Calculated properties

[PBE+D3(BJ)] ruthenium diselenide (P63/mmc): density of states within about 0.2 eV of the Fermi level = 0.972 states/eV per atom, shear modulus (Hill average) = 18.67 GPa, Young's modulus (Hill average) = 50.33 GPa, energy relative to the pyrite structure = 364.5 meV/atom
[PET-OMAD-S (machine-learned potential)] silicon dioxide (I4/mmm), -3% uniaxial deformation along [100], cell otherwise fixed: energy relative to the unstrained cell = 2.857 meV/atom, uniaxial stress, positive in tension = -1.226 GPa
[DFT-PBEsol] La2Au4GaSb (R-3m), +1.2% biaxial strain in the (10-10) plane: volume = 22.3 Å³/atom
[HSE06@PBE] ordered Mg0.375Zn0.625S (Pm), under biaxial strain of +2% in the (100) plane, other dimensions fixed: computed band gap = 3.30 eV
[PET-MAD-S 1.6 (machine-learned potential)] ordered Na0.5Li0.5Cl (P4/mmm): elastic constant C44 = 16.70 GPa, Poisson's ratio (Hill average) = 0.246, longitudinal speed of sound in a polycrystal = 5.151 km/s, transverse speed of sound in a polycrystal = 2.988 km/s, elastic Debye temperature = 366.0 K
[DFT (r2SCAN)] Ga3PAsSb (P3m1) (remark: doubtful: it includes the strain energy of another functional's geometry): energy of formation = -0.34 eV/atom
[rVV10] ordered Cd1.5Zn0.5SnO3 (P4mm): lattice constant a = 4.132 Å, lattice constant c = 11.64 Å, density = 6.150 g/cm³, mean distance to the nearest neighbour = 2.223 Å
[DFT-PBEsol] AuSi4 (Ccce) (remark: without LO-TO splitting): top optical phonon = 364 cm-1